Calculated properties

r²SCAN+rVV10 gives initially clean ZrN(100) after adsorption of 14.3 O atoms per nm² (0.84 nm^2 surface supercell) (remark: a rebuilt layer, which a real surface needn't reach; from a provisional projection; the slab may be too thin) a mean ICOHP of the intact back bonds to N before the modification (surface Zr bonded to 1 O of the added atoms) of -3.13 eV and a mean ICOHP of the intact back bonds to N after the modification (surface Zr bonded to 1 O of the added atoms) of -5.08 eV.
r²SCAN+rVV10 predicts that the otherwise clean (10-10) surface of β-Si3N4 at an adsorbed HBr coverage of 6.8 nm⁻² (1.32 nm^2 surface supercell) (remark: a rebuilt layer, which a real surface needn't reach; from a provisional projection) has a mean ICOHP of the intact back bonds to N before the modification (surface Si bonded to 1 Br of the added atoms) of -9.36 eV and a mean ICOHP of the intact back bonds to N after the modification (surface Si bonded to 1 Br of the added atoms) of -8.18 eV.
r²SCAN+rVV10 predicts that the initially clean (100) surface of VN after 6.0 N per nm² have each been replaced by 3 Cl (0.67 nm^2 surface supercell) (remark: a rebuilt layer, which a real surface needn't reach; from a provisional projection; its electronic state is in doubt) has a mean ICOHP of the intact back bonds to N before the modification (lifted surface V bonded to 4 Cl of the added atoms) of -3.39 eV and a mean ICOHP of the intact back bonds to N after the modification (lifted surface V bonded to 4 Cl of the added atoms) of -3.26 eV.